Simulation summary

Ag2Cu5(10-11) slab [R-3m, rhombohedral], 11.5 Å thick layer
functional: DFT (r2SCAN)
average DOS within approximately ±0.2 eV of the Fermi level: 0.294 states/eV per atom

Mg3Y2Cu [R-3m, rhombohedral], iron substitutional on copper, substituted fraction x = 1/4
functional: DFT-PBEsol
remark: doubtful
total spin magnetic moment of the cell: 2.174 Bohr magnetons

ZrCuGa(010) slab [Pnma, orthorhombic], 6.2 Å thick layer
functional: GAM
theoretical bandgap energy: 0.00 eV

PtCu2Al(100) slab [I-4m2, tetragonal], 3.7 Å thick layer
functional: DFT (r2SCAN)
work function φ: 4.60 eV

Mg2Zr4In9Pb [P1, triclinic], far configuration
functional: MS0
remark: doubtful: it includes the strain energy of another functional's geometry
defect–defect interaction energy (negative if attractive): -0.073 eV

Pu [Fddd], (010) surface, 6.9 Å film
functional: DFT (r2SCAN)
avg. NN distance r_NN: 2.319 angstrom
film thickness t from the outermost nuclear positions: 5.338 angstrom
smallest interatomic separation: 2.295 angstrom

Cs2CaSe2 [Ibam, orthorhombic]
functional: DFT-PBEsol
softest optical mode frequency at q = 0 (negative if unstable): 28.78 cm^-1

In3Al3P5Sb [Cm, monoclinic], neutral phosphorus-site vacancy (site 1 of 5), 36 atoms per supercell
functional: r²SCAN+D3(BJ)
remark: doubtful
total spin magnetic moment of the cell: 0.500 Bohr magnetons
largest single-site spin moment (m_max): 0.063 Bohr magnetons

VNi2Zn [P4/mmm], Hg substituting for Zn, 1 in 8
functional: AM05
remark: doubtful: it includes the strain energy of another functional's geometry
ΔE_sub: 1.28 eV

In3BiTe4 [I4/mmm, tetragonal], neutral indium-site vacancy (site 2 of 2), 32 atoms per supercell
functional: DFT-PBEsol
average DOS within approximately ±0.4 eV of the Fermi level: 0.418 states/eV per atom

TiPt2Al4 [R-3m]
functional: DFT-PBEsol
theoretical bandgap energy: 0.00 eV

ScZr2P [Cmcm], (010) surface, 10.4 Å film
functional: r²SCAN+SOC
work function φ: 3.81 eV

PtAl4Ge(101) slab [P4/mmm, tetragonal], 10.3 Å thick layer
functional: hybrid DFT (HSE06)
theoretical bandgap energy: 0.00 eV

V5WRu4 [P4/mmm]
functional: PET-MAD-S 1.6 (machine-learned potential)
E_form: -0.29 eV per atom

Mg4ZnSTe3Se [P1, triclinic]
functional: hybrid DFT (HSE06)
E_form: -1.08 eV per atom

As4SeS3Br4 [Cm]
functional: PET-OMat-S+D3(BJ) (machine-learned potential)
remark: doubtful: it relaxed to a cell whose proportions differ from the given one's by over 8%
maximum zone-centre phonon frequency ω_max of the modelled cell: 325.9 cm^-1
mixing enthalpy with respect to P21/m AsSBr and P21/m AsSeBr: 1.299 meV atom⁻¹

SrCo2Ga5(100) slab [Immm, orthorhombic], 5.9 Å thick layer
functional: HSE12
theoretical bandgap energy: 0.00 eV

SbSeCl [R-3m], sheet, 1 layer
functional: r²SCAN+D3(BJ)
cleavage energy: 0.24 J m-2

ScAlGe(100) slab [P4/nmm, tetragonal], 15.4 Å thick layer
functional: BEEF-vdW
remark: doubtful: it includes the strain energy of another functional's geometry
specific surface energy: 1.18 J m-2

YSc3C2S2 [P3m1, trigonal]
functional: DFT-PBEsol
average DOS within approximately ±0.4 eV of the Fermi level: 0.119 states/eV per atom

LaYCu4O8 [I-4, tetragonal]
functional: hybrid DFT (HSE06)
theoretical bandgap energy: 0.00 eV

Hf2Au8Zn(001) slab [Immm, orthorhombic], 12.7 Å thick layer
functional: mBEEF
work function φ: 4.40 eV

EuGe2-type barium disilicide(11-20) slab, 10.1 Å thick layer
functional: hybrid DFT (HSE06)
remark: doubtful: it includes the strain energy of another functional's geometry
specific surface energy: 0.50 J m-2

rhombohedral holmium oxyfluoride
functional: DFT-PBEsol
V/N: 12.9 A^3/atom